harmonic transition-state theory on optB88-vdW//rev-vdW-DF2 gives *CH2CHCH + *O → *CHCHCH + *OH on Co(0001) (remark: the same calculation in rev-vdW-DF2 missed its lab check on barriers) a log10 of the forward reaction rate per site in s⁻¹ at unit coverages and 200 °C of 2.3, a log10 of the forward reaction rate per site in s⁻¹ at unit coverages and 300 °C of 4.2, a log10 of the forward reaction rate per site in s⁻¹ at unit coverages and 400 °C of 5.5 and a log10 of the backward rate constant in site⁻¹ s⁻¹ at 300 °C and unit coverages of 5.6.